Calculated properties

- K₇Th₆F₃₁ (R3): r²SCAN, harmonic maximum phonon wavenumber at the r2SCAN level 525 cm^-1, lowest r2SCAN vibrational frequency among modes that double the unit cell (negative for an imaginary mode) 34 cm^-1, ratio of upper to lower edge energy of the lowest-energy phonon gap with the r2SCAN meta-GGA (taken as 1 if gapless) 1.06, 1D u_rms(F) at 0 K (r2SCAN) 0.0687 Å, centroid of the r2SCAN partial phonon DOS of F 252 cm^-1, mean force constant of F (r2SCAN) 86 N/m
- V₂FeB₂ (P4/mbm): r²SCAN, harmonic maximum phonon wavenumber at the r2SCAN level 793 cm^-1, lowest r2SCAN vibrational frequency among modes that double the unit cell (negative for an imaginary mode) 161 cm^-1, ratio of upper to lower edge energy of the lowest-energy phonon gap with the r2SCAN meta-GGA (taken as 1 if gapless) 1.41, volumetric lattice heat capacity C_V/V at 298 K from r2SCAN harmonic phonons 3.2 MJ/(m³·K)